First-principles data

With r²SCAN+rVV10//rev-vdW-DF2, we obtain for CH3OH(a) → CH3(a) + OH(a) on Mo(110) precovered with 1.8 × 10¹⁴ CH2CHCHCH2/cm² (1.12 nm² surface supercell) (remark: not checked against measurements; the layer has a lower arrangement that the search missed) a reaction energy with each species adsorbed separately of -2.18 eV.
Calculations on a defect pair of a Ti vacancy and a N interstitial defect in titanium disilicide (TiSi2) in Cmcm with r²SCAN + defect scattering theory (remark: not checked against measurements) yield an isotropic average of the dilute-limit defect resistivity per at.% of 83.6 μΩ cm per at.%, a specific residual resistivity along the a axis (dilute limit) of 67.5 μΩ cm per at.%, a b-axis residual resistivity per atomic percent in the dilute limit of 140 μΩ cm per at.% and a specific residual resistivity along the c axis (dilute limit) of 43.2 μΩ cm per at.%.